Calculated properties

With ωB97M-V//ωB97X-D3(BJ), we obtain for the oxidative addition Ru(CO)4(g) + HF(g) → RuHF(CO)4(g) an Eckart tunnelling correction κ for the highest-energy TS at 100 °C of 3.6, an Eckart tunnelling correction κ for the highest-energy TS at 200 °C of 2.1, an Eckart tunnelling correction κ for the highest-energy TS at 300 °C of 1.6 and an Eckart tunnelling correction κ for the highest-energy TS at 400 °C of 1.4. Calculations on the gas-phase dissociative electron attachment e⁻ + SeH(hmds) → Se(hmds)⁻ + H (hmds: bis(trimethylsilyl)amido) with ωB97M-V//ωB97X-D3(BJ) (remark: not checked against measurements) yield a thermochemical threshold at 0 K of 0.85 eV. Calculations on a free-standing (100) film of 8 cation layers cut from rock salt (Fm-3m) MgO (2×2 cell, with 4 HF taken up on each face per 35 Å² cell) with r2SCAN+rVV10 (remark: not checked against measurements; sensitive to the arrangement of H; the k-mesh can miss a band edge) yield an energy from the valence band maximum to the vacuum level (average of both surfaces) of 5.52 eV, an electron affinity referenced to the mean vacuum level of the two surfaces of 1.14 eV and a calculated bandgap (counting any surface states) of 4.38 eV. With r2SCAN+rVV10, we obtain for the ligand transfer O* + TiF4 → O-TiF3* + F*, which hands F to a top Al atom (originally bonded to 3 O) on bare amorphous Al2O3 surface (lateral cell area of 1.11 nm²) (remark: not checked against measurements; a higher saddle may lie on the way; one patch of a glass that a learned potential made) an activation barrier relative to the adsorbed state of 0.54 eV and a transition state energy with respect to the separated reactants of -2.24 eV. With r2SCAN+rVV10, we obtain for the reaction PH2* → PH* + H* (decomposition of an adsorbed fragment; the group's H moves to a surface Si atom that is two bonds from its site) at the two atoms of one dimer (Si-PH2 and Si-H) on otherwise clean Si(001)-2×1, with one C atom in the nearest like top site that isn't bonded to the site (2.36 nm² cell) (remark: a bare dimer is flat rather than buckled in some state) a d(H–Si) at the TS (bond formed) of 1.70 Å, a R(P-H) in the transition-state geometry, bond broken of 1.87 Å and a lower bound on ν‡ (imaginary mode, absolute value) of 1119 cm^-1. Calculations on single Sn atom on freestanding 1T-HfSe2 monolayer with two Se vacancies at nearest sites on opposite faces (at the preferred binding site) with r2SCAN+rVV10 yield an absolute out-of-plane displacement from the sheet mid-plane of 1.89 Å, an electrons lost by Sn according to Bader charge analysis of -0.73 e and a minimum Sn–Hf distance of 2.81 Å. With r2SCAN with HSE06 band edges, we obtain for an interstitial Cl atom in ordered Sc0.125Al0.875N in Cm (alloy with an ordered atomic arrangement) (remark: a lower state may be missing; not converged with the cell's size; the host's gap may be too narrow) a (1+/1−) defect level above the top of the valence band of 3.15 eV and a (1+/1−) defect level below the bottom of the conduction band of 2.19 eV. Calculations on a C atom (bonded to 3 H and Al; one of 2 alike) of intact adsorbed AlMe2Cl on adsorbate-free (100) surface of Si0.5Ge0.5 with p(2×2)-ordered tilted dimers (adsorbed at an areal density of 0.82/nm²) with r2SCAN+rVV10 (remark: one random arrangement of the alloy; at best metastable, as a reacted form is lower) yield a length of the C–H bond of 1.09 Å, a length of the C–Al bond of 1.95 Å and a height h above the top non-H atom of the adsorbate-free slab of 3.4 Å. Calculations on an ordered monolayer of the alcohol C10H5F17O (R-OH → RO* + H*, R = 1H,1H,2H,2H-perfluorodecyl, H* on a surface anion) on bare β-Ga2O3(010) (coverage 2.91 molecules nm⁻², 2 per surface cell) with rev-vdW-DF2 (remark: not checked against measurements; the uncoated surface has a lower, rebuilt form) yield a reaction energy per molecule relative to the uncoated surface and gas-phase molecules (negative = favorable) of -2.66 eV and an area-normalized reaction energy with respect to the uncoated substrate and the vapor (negative values favorable) of -7.7 eV/nm². With RPBE//rev-vdW-DF2, we obtain for the reaction CH3OH* → CH2OH* + H* on Mo(321) precovered with 1.2 PhEt per nm² (1.67 nm² cell, PhEt: ethylbenzene) (remark: not checked against measurements) a Δ_rE for separately adsorbed species of -0.59 eV. Calculations on the reaction Ge-Se + H2S → Ge-SH + H-Se of one molecule with one Ge-Se bond in GeSe2 (amorphous) (at a typical Ge–Se–Ge linkage of 102°, breaking bond 2.36 Å, target Ge bonded to 4 Se, leaving Se to 2 Ge) with r2SCAN+rVV10 (remark: this method missed its lab check on reaction energies; a learned potential made the glass) yield a ΔG_rxn (25 °C, each gas at 1 bar) of 1.09 eV, a ΔG_rxn (400 °C, each gas at 1 bar) of 1.68 eV and a ΔG_rxn (900 °C, each gas at 1 bar) of 2.42 eV. With LAK on r2SCAN geometries, we obtain for an O atom (bonded to 4 In; to 4 In and 1 Ga without the defect; 2.57 Å from the defect) at an O vacancy holding two H (charge 0; as two H on metals; the missing O was bonded to 1 In and 2 Ga; nearest metals Ga at 2.0 Å, Ga at 2.1 Å, In at 2.4 Å, In at 2.9 Å and Ga at 3.6 Å) in indium gallium oxide (amorphous, 2 In per 1 Ga) (remark: such values missed their lab check; a learned potential made the glass) an electric quadrupole coupling constant C_Q of the O-17 nucleus of 1.41 MHz. Calculations on HNMe2 adsorbed on Si(111), with one F on each top Si atom (adsorbed without dissociation, 0.87/nm²) with r2SCAN+rVV10 (remark: an idealized termination) yield a shift in the local vacuum level above the surface upon adsorption of -1.39 eV. With TASK, we obtain for C_O near the a-SiO2/a-InGaZnO4 interface (model 2) (d_int = 1.7 Å (in a-SiO2, from interface #1)) (remark: one site in one model; a metastable level in HSE06; includes a wider rearrangement of the stack; an unsure charge correction; the same calculation in HSE06 missed its lab check) a +4/+3 trap level above the valence band edge of amorphous InGaZnO4 of 1.36 eV and a +3/+2 trap level above the valence band edge of amorphous InGaZnO4 of 0.78 eV. With ωB97M-V/SMD//B3LYP-D4 with 12 explicit outer waters and a learned potential's vibrations, we obtain for the aqueous conversion of [Ba(C3H2O4)(OH)(H2O)5]⁻ (dodecahedral, singlet, ligand bound by 2 carboxyl O) to [Ba(C3H2O4)(OH)(H2O)4]⁻ (square antiprismatic, singlet, ligand bound by 3 carboxyl O) (balanced by liquid water; ligand, in any protonation state: malonate) (remark: not checked against measurements; unsure by about 10 kJ/mol; a species may have a lower form) a change in standard Gibbs free energy at 25 °C of 31.0 kJ mol⁻¹. Calculations on an O atom (bonded to 3 In; 3.01 Å from the defect) at interstitial H (charge +1; as a hydroxyl; nearest metals In at 2.6 Å, In at 2.8 Å, In at 2.9 Å, In at 2.9 Å and In at 3.1 Å) in indium zinc oxide (amorphous, 5 In per 1 Zn) with r2SCAN (remark: such values missed their lab check; a learned potential made the glass) yield an electric quadrupole coupling constant C_Q of the O-17 nucleus of 5.59 MHz and an EFG tensor asymmetry of 0.46. With optB88-vdW//rev-vdW-DF2, we obtain for the reaction HfI4(g) + 2 Si2H6(g) → HfSi2(s) + 2 SiI2(g) + 6 H2(g) (remark: this method missed its lab check, putting depositions too far uphill) a reaction energy (electronic) of 2.91 eV, a ΔG_rxn (200 °C, each gas at 1 bar) of -0.06 eV, a ΔG_rxn (300 °C, each gas at 1 bar) of -0.62 eV and a ΔG_rxn (400 °C, each gas at 1 bar) of -1.18 eV. Calculations on a C atom (in C16H40N4Ta; bonded to N and 3 C) of reacted Ta(NtBu)(NEt2)3 (turned into C16H40N4Ta (with H from the slab, on O)) on hydroxylated monoclinic HfO2(-111) surface (2.3 terminal OH/nm², 2.3 bridging OH/nm²) (adsorbed at an areal density of 0.57/nm²) with r2SCAN on r2SCAN+rVV10 geometries (remark: other products may be lower) yield a Bader effective charge of carbon in the ground state of 0.48 e, a q_Bader(C) with the core hole (hole charge included) of -0.64 e and a screening electrons gained by the adsorbate with the core hole (Bader count, which overstates charge transfer) of 0.11. Calculations on a substitutional Ga impurity at the Ni site in Ni2Si in Pnma (most stable of the symmetry-inequivalent sites, chemical-potential limits from the pure elements or the onset of spontaneous vacancies, other compounds neglected) with r2SCAN (remark: not checked against measurements) yield a defect formation energy of dissolved Ga, Ni-rich chemical potentials, bulk Ga reference of 1.61 eV and a defect formation energy of dissolved Ga, Si-rich chemical potentials, bulk Ga reference of 0.82 eV. Calculations on polar orthorhombic Hf0.5Zr0.5O2 (space group 29) with a cation-site Sn fraction of 6.25% ((111)-oriented film at +2% biaxial strain, single Hf15Zr15Sn2O64 special quasirandom structure, lowest unconstrained polarization-switching path found for 32 formula units) with PBEsol (remark: not checked against measurements) yield a switching barrier E_b of 36.2 meV per formula unit. With LAK on r2SCAN geometries, we obtain for an In atom (bonded to 5 O; 2.63 Å from the defect) at interstitial H (charge -1; as a hydroxyl; nearest metals Ga at 2.3 Å, Zn at 2.4 Å, Zn at 2.5 Å, Zn at 2.6 Å and In at 2.6 Å) in amorphous InGaZnO4 quenched at 3 K/ps (remark: such values missed their lab check, which had only other elements; a learned potential made the glass; it may ionize in a larger cell; metals trap two of the electrons, and in HSE06 such forms are almost never as stable as charge +1) a C_Q(¹¹⁵In) of -215 MHz. With HSE06-D3(BJ)//r2SCAN+rVV10, we obtain for the etch step PF3(g) → F (on 1 Ga) + PF2 (on 1 P) (PF3 breaking its P-F bond) on pristine GaP(110) surface (lateral cell area of 1.25 nm²) (remark: not checked against measurements) an activation barrier relative to the adsorbed state of 0.65 eV, a transition state energy with respect to the separated reactants of 0.05 eV, a reverse activation energy of 0.39 eV and an overall energy barrier (largest energy rise from any state to any later state) of 0.65 eV. Calculations on a substitutional Al impurity at the Zr site paired with a substitutional Hf impurity at the Zr site in monoclinic ZrO2 in P21/c (charge 0, spin 1/2, about C1 symmetry, nucleus: O with 1 Al at 2.11 Å and 2 Zr at 2.32 to 2.33 Å, with the most spin) with HSE06 (remark: a lower, rearranged state exists) yield a ¹⁷O HFC principal value A_ii (lowest in magnitude) of 79.9 MHz, a ¹⁷O principal hyperfine coupling constant (middle by magnitude) of 80.9 MHz, a ¹⁷O HFC principal value A_ii (greatest in magnitude) of -308 MHz and a core contribution to the ¹⁷O Fermi contact term of 111 MHz. Calculations on an interstitial vanadium atom in Ti5Si3 in P63/mcm with PBEsol on r2SCAN geometries (remark: not checked against measurements) yield a dissolution energy of V, referenced to bulk V of 2.37 eV.